Computed values

According to LDA, vacancy-ordered double perovskite cesium hexabromozirconate has a mean electronic dielectric constant ε_∞ of 3.517, an orientationally averaged refractive index in the long-wavelength limit of 1.875 and a signed birefringence (n_ε − n_ω) of 0.000.
At the PBEsol level, KNa₂Sc₃Se₆ in Cm shows a mean electronic dielectric constant ε_∞ of 7.150 and an orientationally averaged refractive index in the long-wavelength limit of 2.674.
At the PBEsol level, trihafnium tetranitride (Hf₃N₄) in C2/m (-2.25% biaxial strain in the (001) plane) (remark: doubtful) shows a mean electronic dielectric constant ε_∞ of 10.50 and an orientationally averaged refractive index in the long-wavelength limit of 3.240.
At the r2SCAN level, BaCu₂HfSe₄ in I222 shows a mean electronic dielectric constant ε_∞ of 6.435 and an orientationally averaged refractive index in the long-wavelength limit of 2.537.